Simulation summary

BeAl2Te3Se [P1] by r²SCAN+rVV10 -> mixing energy relative to BeAl2Te4 and BeAl2Se4 in the I-4 structure 15.84 meV per atom